DFT results

According to HSE06@PBE, Rb2TaNbO6 (space group Fm-3m) has a calculated smallest valence-to-conduction band gap at the same k-point of 3.518 eV.
At the GGA-PBE level, cubic perovskite AlBiO3 (space group Pm-3m) (at 2.5 GPa) shows a calculated smallest valence-to-conduction band gap at the same k-point of 1.982 eV.
At the PBE+D3(BJ) level, ordered MoSe0.25Te1.75 (space group #6) shows a formation energy per atom of -0.30 eV atom⁻¹.
At the GGA-PBE level, HfZrO4 (space group Pmmn) (+1.6% uniaxial strain along [001]) shows a calculated smallest valence-to-conduction band gap at the same k-point of 4.242 eV.